Compound & Space group & Case & Method & Result \\
\hline
Lu4Te3SeS3 & C2 & - & r2SCAN meta-GGA & lowest optical phonon at the zone centre (negative if imaginary) 17.14 cm⁻¹; mean electronic relative permittivity 7.984; long-wavelength refractive index (mean over directions) 2.825 \\
cubic radium yttrium molybdenum oxide Ra$_{2}$YMoO$_{6}$ & Fm$\bar{3}$m, No. 225 & biaxial ε$_{∥}$ = +0.75%, (001) plane & PET-MAD-S 1.6 (machine-learned potential) & lowest optical phonon at the zone centre (negative if imaginary) 83.45 cm⁻¹ \\
Li2TeI6 & P-31m & - & optB88-vdW & lowest optical phonon at the zone centre (negative if imaginary) 47.93 cm⁻¹ \\
trigonal S$_{2}$Se$_{4}$SnZr$_{2}$ & P3m1, No. 156 & +2.4% [11$\bar{2}$0] uniaxial strain, lateral dimensions fixed & rVV10 & lowest optical phonon at the zone centre (negative if imaginary) 19.92 cm⁻¹ \\
2H-YCuO2 & P63/mmc & +0.8% uniaxial strain along [0001] & r2SCAN+D3(BJ)-ATM & lowest optical phonon at the zone centre (negative if imaginary) 40.08 cm⁻¹; mean electronic relative permittivity 4.641; long-wavelength refractive index (mean over directions) 2.154; birefringence (extraordinary less ordinary index) -0.151 \\
trigonal V-Mo compound V$_{5}$Mo & P$\bar{3}$m1, No. 164 & biaxial ε$_{∥}$ = +2.4%, (0001) plane & DFT (PBEsol) & lowest optical phonon at the zone centre (negative if imaginary) 162.1 cm⁻¹ \\
tetragonal hafnium zirconium indium carbide Hf$_{2}$ZrInC & P4/mmm, No. 123 & - & SG4 & lowest optical phonon at the zone centre (negative if imaginary) 124.4 cm⁻¹ \\
orthorhombic BaCd$_{4}$Ga$_{2}$In$_{2}$Sr & Amm2, No. 38 & - & HSE06 hybrid DFT & lowest optical phonon at the zone centre (negative if imaginary) 43.70 cm⁻¹ \\